formula, system, theory, remark, atoms-in-molecules (AIM) charge on Al in the ground state [e], q_Bader(Al) with the core hole (hole charge included) [e]
chlorinated (0001) surface of α-Al2O3 carrying 5.1 terminal (singly bonded) Cl and 5.1 bridging OH per nm², "surface Al atom (bonded to 3 O and 2 Cl; 1.9 Å below the adsorbate-free surface's top heavy atom) beside the adsorbed product of the step O-H* + Zr(NMe2)4 → O-Zr(NMe2)3* + HNMe2, 0.73 nm⁻² coverage", r²SCAN on r²SCAN+rVV10 geometries, the product may have lower forms, 2.47, 2.78
clean Al(111), "surface Al atom (bonded to 8 Al, and to Ru of the adsorbate; 0.1 Å below the adsorbate-free surface's top heavy atom; one of 2 alike) beside the adsorbed product of the step RuCp2 → Ru(C5H5)* + C5H5*, 0.91 nm⁻² coverage", r²SCAN on r²SCAN+rVV10 geometries, the product may have lower forms, 0.74, -1.32